Crystal  Space group  System  Functional  Remark  Result
Sr2CaWO6  P21/c  Sr on Ca's site, in the growth that favours it most  r²SCAN with HSE06 band edges  further charges may be stable  formation energy with Fermi level at valence band top (charge +2) -1.21 eV; formation energy with Fermi level at valence band top (charge +1) -0.75 eV; formation energy with Fermi level at valence band top (charge 0) 0.28 eV
NiZr₂As₂  #194  (10-10) slab, terminated by As (out of Zr₂As) over 2 Zr (out of Zr₂As) and Ni₂As₂  r²SCAN  -  tensile surface stress averaged over directions 3.1 N/m